Simulation summary

* B at the symmetric tilt GB in hcp Ru with boundary plane (10-12) and tilt axis [1-210], interstitial, 5.84 solute atoms per nm²: r2SCAN (remark: the solute changed the boundary's structure) minimum B–Ru separation 2.05 Å, Bader charge of the B solute -0.05 e, extra boundary-normal displacement of the grains compared with the clean boundary (positive = expansion) 0.32 Å